formula & space group & theory & result \\
\hline
NeTl$_2$Ca$_3$O$_4$ & P$\bar{3}$m1 & r²SCAN+rVV10 & net moment 0.00 μB per atom \\
Cs$_{12}$Cr$_5$O$_{16}$F$_7$ & R3 & r²SCAN+U & volume 23.2 Å³ per atom \\
In2AlP3 & Cmc21 & HSEsol & calculated band gap 2.29 eV \\
bismuth oxysulfide & Cmce & r²SCAN+D4 & density 9.05 g/cm³; energy above competing phases -38 meV/atom \\